Computed values

β-Si3N4, Zr-on-Si substitution, charge -1, spin 1/2, about Cs symmetry, nucleus: N with 3 Si at 1.73 to 1.76 Å, 3.16 Å from the atom with the most spin; DD-PBE0 on HSE06 geometries; isotropic ¹⁴N hfcc: 23.6 MHz; ¹⁴N dipolar HFCC A_dip (A∥ = A_iso + 2A_dip): 1.26 MHz; ¹⁴N nuclear quadrupole coupling constant: -2.16 MHz; local spin population from Voronoi analysis: 0.048 electrons